SiC [P63mc], As on C's site at the stacking fault (4,1) on (0001), 4H polytype, Zhdanov stacking sequence running towards the silicon face, in the +1 charge state by PBEsol on rescaled r²SCAN geometries (VASP) (remark: not checked against measurements; uncertain by about 0.005 eV from the potential step across the fault) → segregation energy (on the site nearest the fault plane, negative if bound, from the bulk's hexagonal site, from the side of the polar fault on which the guest's energy is lower) 0.108 eV, segregation energy (on the lowest site near the fault, negative if bound, from the bulk's hexagonal site, from the side of the polar fault on which the guest's energy is lower) 0.003 eV
GaN [P63mc], Se on N's site at the prismatic stacking fault on (11-20), 1/2[1-101] shift, net charge +1 in units of the elementary charge by HSE06 on r²SCAN geometries (remark: not checked against measurements) → ΔE_seg (site adjacent to the fault plane, nearest position, negative = segregation favored) -0.455 eV